Computed values

When oxygen vacancy (V_O) close to the interface between amorphous HfO2 and amorphous InGaZnO4 (6.3 Å from interface 1 in a-InGaZnO4, coordinated by 2 Ga and 1 In) is calculated with TASK (remark: one site in one model; a metastable level in HSE06; the glass itself may hold the carrier; a nearby site is lower; a lower state of another sort isn't counted; not converged with the cell's size; a lower structure may be missing; the same calculation in HSE06 missed its lab check), the (+2/+1) charge transition level above the a-InGaZnO4 VBM is 2.23 eV. We ran r²SCAN on an asymmetric Σ3 (11-1)//(-1-15) tilt boundary about [1-10] in BCC W (remark: not checked against measurements) and found that its work of separation into two free surfaces is 6.51 J/m^2. We ran rev-vdW-DF2 on the reaction Al(CH3)3* → Al(CH3)2* + CH3* on Al/Ni-terminated NiAl(110) precovered with 1.8 (Cp) per nm² (1.64 nm² cell) and found that its transition-state Al–C bond length for the bond being broken is 3.13 Å, its magnitude of the TS imaginary frequency with the slab atoms held fixed is 81 cm⁻¹, its Bader charge on the adsorbate in the transition state (net) is -0.02 e and its zero-point energy correction to the forward activation energy is -0.02 eV. We ran r2SCAN with a full core hole on an O atom (neighbours Ga at 1.78 Å (which has 4 O), Ga at 1.85 Å (4 O), In at 2.16 Å (6 O); 2.92 Å from the defect) at an O vacancy (charge +2; the missing O was bonded to 1 In and 2 Ga; nearest metals Ga at 2.6 Å, In at 2.7 Å, Ga at 2.8 Å, Zn at 3.3 Å and Ga at 3.3 Å) in non-crystalline In–Ga–Zn oxide with [In]:[Ga]:[Zn] = 2:1:2 (1 eV line broadening, absolute energy scale set by the measured peak of ZnO) (remark: such values missed their lab check; a learned potential made the glass) and found that its photon energy at which the O K-edge absorption cross section first reaches 0.25 Mb is 532.36 eV, its intensity-weighted mean energy of the O K-edge absorption (528–548 eV) is 538.73 eV, its O K-edge XAS peak position (1st of 2 peaks) is 534.6 eV and its O K-edge absorption peak energy (2nd of 2 peaks) is 537.7 eV.